OH-terminated amorphous SiO2 (4.1 OH nm⁻²), band of the Si-O stretch of O bonded to Mo and Si (mixed with the Si-O stretch of OH bonded to Si; 2 modes per cell) at the reacting site after the step O-H* + (O)2MoCl3* → (O)3MoCl2* + HCl (earlier: MoCl5 binds at O-H and loses Cl as HCl, then the grafted group loses Cl as HCl to another O-H), 1.5 nm² supercell
functional: r2SCAN+rVV10
remark: such values missed their lab check in r2SCAN+rVV10; one small patch, and a learned potential made the glass; the product may have lower forms
intensity-weighted band center in the harmonic approximation: 944 1/cm
harmonic wavenumber after deuteration (H → D): 946 1/cm

bixbyite diindium trioxide (Ia-3, no. 206), H at an interstitial site paired with N on the O site, total magnetic moment 1 μB for q = +1 and 0 μB for q = 0, metastable configuration at q = +1
functional: HSE06 + one-dimensional multiphonon theory
remark: one charge is never the lowest (negative U); other routes probably dominate; depends on where the coupling is taken; such values missed their lab check badly, and real capture can be far faster
σn (direct multiphonon, 300 K, q = +1): 4.3e-17 cm²
σn (direct multiphonon, 150 K, q = +1): 2.1e-17 cm²
σn (direct multiphonon, 450 K, q = +1): 7.6e-17 cm²
electron capture coefficient Cn at 300 K by direct multiphonon capture, initial charge state +1: 1.1e-09 cm³/s
activation energy of the electron capture cross-section near 300 K, charge state +1: 0.04 eV

amorphous Si2N2O with 1.7 NH2, 3.4 OH and 3.4 NH per nm², etch step (*N)(*O)2Si(NH2) + HF(g) + HF(g) → (*N)(*O)SiF(NH2) + *OH + HF(g) (HF breaking the Si-O back bond, with a second HF as the proton's relay), at the Si that starts bonded to O at 1.63, O at 1.64, N at 1.71 and N at 1.72 Å, whose 1.63 Å bond breaks, 1.18 nm² cell
functional: rev-vdW-DF2//r2SCAN+rVV10
remark: not checked against measurements; one patch of a glass that a learned potential made; one site of one small amorphous model; the surface is metastable, as it has a lower form
total adsorption energy of the two co-adsorbed reactants (negative for exothermic adsorption): -1.72 eV
reaction energy from separated reactants to separated products at the most favorable site found: -0.49 eV

(001)-(2×1) surface of Si, clean away from the reaction site, reaction Si2H5* → SiH2* + SiH3* (decomposition of an adsorbed fragment; the group's SiH3 moves to a surface Si atom that is three or more bonds from its site, and its Si atom bonds to a surface Si atom that is two bonds from its site) at the two atoms of one dimer (Si-Si2H5 and Si-H), surface cell area 2.36 nm²
functional: r2SCAN+rVV10
remark: other bonds change too; the reference surface relaxed to a lower form
lower-bound estimate of the transition structure's imaginary frequency: 127 1/cm

aluminium nitride (P63mc, no. 186), Al PKA, wurtzite, coordinated by 4 N, 192-atom supercell at 0 K, recoil direction about 3° from [0001] and 3° from the direction to a bonded neighbor, impact parameter 0.1 Å with the N atom 1.9 Å ahead, single trajectory at a recoil energy of 106 eV
functional: r2SCAN molecular dynamics
t(E_pot,max): 59.9 fs
PKA displacement magnitude Δr at maximum E_pot: 2.44 Å
minimum Al–Al pair separation r_min attained in the simulation box: 1.70 Å
d_min(Al–N) reached in the cell: 0.93 Å
minimum N–N pair separation r_min attained in the simulation box: 1.21 Å

1 ML H(fcc)/Ru(0001), O atom (in a molecule with no bond to the surface; bonded to C) of intact adsorbed benzaldehyde, adsorbate coverage of 0.99 per nm²
functional: r2SCAN ΔSCF on r2SCAN+rVV10 geometries
remark: not checked against measurements; a charge-transfer final state, so the main line may lie higher
core-level O 1s binding-energy shift (relative to O bonded to C in gaseous benzaldehyde, after adding the adsorbate-free surface's work function): -1.80 eV
final-state (screening) part of the O 1s shift (relative to O bonded to C in gaseous benzaldehyde, after adding the adsorbate-free surface's work function): -2.15 eV

hafnium(IV) silicate (I41/amd, no. 141), F on the O site paired with B on the Si site, ground-state configuration in each charge state
functional: HSEsol
remark: the supercell may bias an open shell's anisotropy; not checked against measurements
gradient of formation energy against tensile biaxial strain, (001) plane, charge +1, p-type limit (EF at VBM): 27 meV/%
strain derivative of the defect formation energy for uniaxial stress along [100] (tensile strain positive), charge state +1, EF at the VBM, minimum over defect orientations: -29 meV/%
strain coefficient of the formation energy (tension positive) for uniaxial loading along [100] with free lateral relaxation, most positive over orientations, charge +1, Fermi level at EV: 55 meV/%

β-trisilicon tetranitride (P63/m, no. 176), P on the Si site paired with Mg on the Si site, ground-state configuration in each charge state
functional: DD-r2SCAN
remark: not checked against measurements
V_rel (q = -1, EF = VBM): 6.1 Å^3
relaxation volume ΔV_rel of the -1 charge state, Fermi energy at the conduction band edge: 3.9 Å^3
gradient of formation energy against tensile biaxial strain, (001) plane, charge -1, p-type limit (EF at VBM): -110 meV/%
strain derivative of the defect formation energy for uniaxial stress along [100] (tensile strain positive), charge state -1, EF at the VBM, minimum over defect orientations: -57 meV/%
strain coefficient of the formation energy (tension positive) for uniaxial loading along [100] with free lateral relaxation, most positive over orientations, charge -1, Fermi level at EV: -10 meV/%

O dangling bond (backed by one Si) with added H near the interface of amorphous SiO2 on monolayer MoS2, d_int = 1.1 Å (in a-SiO2, from interface #1)
functional: HSE06+D3(BJ)
remark: one site in one model; a lower structure may be missing; this method missed its lab check
binding energy (positive if bound) relative to interstitial H 5.1 Å into the amorphous SiO2 (Fermi level at mid-gap of monolayer MoS2): 2.98 eV
binding energy (positive if bound) relative to interstitial H 5.1 Å into the amorphous SiO2 (Fermi level at the CBM of monolayer MoS2): 2.52 eV

clean GaN(10-10) surface, reacted SiHCl3 (split into Cl2HSi (on Ga and N) and Cl (on Ga)), adsorbate coverage of 1.01 per nm²
functional: r2SCAN on r2SCAN+rVV10 geometries
remark: other products may be lower
change in vacuum level on adsorption (after minus before): 0.29 eV

Al2SbAs (P-4m2, no. 115), Ta on the Al site, alloy with an ordered atomic arrangement
functional: DD-RSH-CAM
ZPL (e⁻ capture at q = +1): 0.86 eV
Franck-Condon shift dFC for capture of an electron by a center of charge +1: 0.12 eV
mean phonon energy of the q → q − 1 electron-capture transition with q = +1: 32 meV
Huang–Rhys factor S (lower bound, electron capture, q = +1): 3.8
classical activation energy for non-radiative electron capture by a centre of charge +1: 1.12 eV
emission peak energy for radiative electron capture in charge state +1: 0.74 eV

reaction Ru(tmm)(CO)3* → Ru(CO)3* + tmm* on Al/Ru-terminated RuAl(110), tmm: trimethylenemethane
functional: RPBE//rev-vdW-DF2
remark: a pose with a barely broken bond is lower; DFT didn't follow the whole path
activation energy from the adsorbed reactant: 0.34 eV

F loss from WF6* to give WF5* and F* on the Si-terminated (112) facet of tetragonal-phase WSi2 already carrying 18.5 W adatoms per nm², 1.24 nm² surface supercell
functional: r2SCAN+rVV10//rev-vdW-DF2
remark: the same calculation in rev-vdW-DF2 missed its lab check on clean surfaces' barriers; the layer is metastable; only an estimate, as no saddle converged; it binds differently on the clean surface; the clean surface's value is doubtful
transition-state destabilisation relative to the clean surface, both energies referenced to the gas (positive = less stable): -4.26 eV

bilayer of GaSe-type GaInTe2 (Te-In-Ga-Te from the bottom) on GaSe-type GaInTe2 (Te-Ga-In-Te from the bottom) sliding from AbbA BccB to AbbA CaaC stacking, bottom-up stacking notation, uppercase anions
functional: rev-vdW-DF2
remark: not checked against measurements
lattice constant a (taken from the isolated layer and kept fixed): 4.205 Å
change in the electrostatic potential rise from the vacuum below to the vacuum above: 71.4 mV
magnitude of ΔP_2D/2 on switching (out-of-plane dipole per unit area): 0.316 pC/m
monolayer 2D elastic constant C11: 49.5 N/m
monolayer 2D elastic constant C12: 11.6 N/m

amorphous mixed oxide of indium, gallium and zinc in the atomic proportions 1:4:1, Zn atom (bonded to 4 O at 1.88 to 1.97 Å), quenched structure 7, no defects
functional: HSE06 on r2SCAN geometries
remark: such values missed their lab check; a learned potential made the glass
⁶⁷Zn quadrupolar coupling constant C_Q: 15.2 MHz

surface reaction SiH2Cl2_ad → SiH2Cl_ad + Cl_ad on Si-terminated Mo3Si(110) in the presence of 5.9 coadsorbed I per nm², 1.35 nm² surface supercell
functional: RPBE//rev-vdW-DF2
remark: not checked against measurements; an adsorbed state may be short-lived
energy of reaction with all species adsorbed separately: 2.41 eV